DFT results

HfNb$_3$S$_6$Te$_2$ (P3m1) was studied in rVV10, where its density of states N(E) averaged over approximately E$_F$ ± 0.4 eV equals 0.654 states/eV per atom.

Within DFT-HSE06, Ir3RhIn4 (Im-3m) is found to have a density of states N(E) averaged over approximately E$_F$ ± 0.4 eV of 0.406 states/eV per atom and a highest Gamma-point phonon wavenumber of the calculated cell of 201.8 cm-1.

Within BEEF-vdW, Hf$_2$SnPtSe$_8$ (P2/m) is found to have a density of states N(E) averaged over approximately E$_F$ ± 0.4 eV of 0.291 states/eV per atom.

Within r2SCAN+SOC, Ni$_2$PtAg$_3$Bi$_6$ (R$\bar{3}$) (biaxially strained by +1% in the (0001) plane) is found to have a density of states N(E) averaged over approximately E$_F$ ± 0.4 eV of 0.392 states/eV per atom, an energy difference ΔE with respect to the unstrained lattice of 1.586 meV/atom and a ⟨σ$_∥$⟩ (tension positive) of 1.067 GPa.

Within DFT-PBEsol, ZrTa2Rh9 (P-3m1) is found to have a density of states N(E) averaged over approximately E$_F$ ± 0.4 eV of 0.682 states/eV per atom, a Voigt–Reuss–Hill shear modulus of 156.0 GPa, a modulus of elasticity (Hill average) of 393.4 GPa, a highest Gamma-point phonon wavenumber of the calculated cell of 255.0 cm-1, a mixing energy relative to TaRh$_3$ and ZrRh$_3$ in the Pm$\bar{3}$m structure of -6.132 meV/atom and a Poisson's ratio (Voigt–Reuss–Hill average) of 0.261.

SrCa$_2$Ag$_2$Zn (C2/m) was studied in HSE12, where its density of states N(E) averaged over approximately E$_F$ ± 0.4 eV equals 0.623 states/eV per atom and its mixing energy relative to Ca$_3$Ag$_2$Zn and Sr$_3$Ag$_2$Zn in the Cmmm structure equals 13.01 meV/atom.

Within PBEsol+SOC, Fe$_3$Ni$_3$Ga$_2$ (Fmmm) is found to have a density of states N(E) averaged over approximately E$_F$ ± 0.4 eV of 0.959 states/eV per atom, a max. atomic spin moment m$_s$ of 2.578 Bohr magnetons and a maximum absolute local orbital moment of 0.080 Bohr magnetons.

Within DFT-r2SCAN, Cu2Sb-type manganese aluminum germanide is found to have a density of states N(E) averaged over approximately E$_F$ ± 0.4 eV of 0.340 states/eV per atom, a spin polarization near the Fermi level of 32.95 % and a max. atomic spin moment m$_s$ of 2.583 Bohr magnetons. In the lab, it shows an ordered moment of 1.7 μB (Cu2Sb type, for Mn, M(I) site).

Mg$_2$PtGaO$_6$ (R3) was studied in DFT (LDA), where its density of states N(E) averaged over approximately E$_F$ ± 0.4 eV equals 0.422 states/eV per atom.

Within r2SCAN+rVV10, Ca3Sc2O7 (I4/mmm) is found to have a density of states N(E) averaged over approximately E$_F$ ± 0.4 eV of 0.831 states/eV per atom.

Ca$_{10}$CuAg (I4/mmm) (under biaxial strain of +2.4% in the (110) plane, other dimensions fixed) was studied in DFT (LDA), where its density of states N(E) averaged over approximately E$_F$ ± 0.4 eV equals 1.064 states/eV per atom, its energy difference ΔE with respect to the unstrained lattice equals 7.031 meV/atom and its ⟨σ$_∥$⟩ (tension positive) equals 1.234 GPa.

Within DFT (LDA), Zr2Nb2AlGa (Cmcm) is found to have a density of states N(E) averaged over approximately E$_F$ ± 0.4 eV of 0.822 states/eV per atom.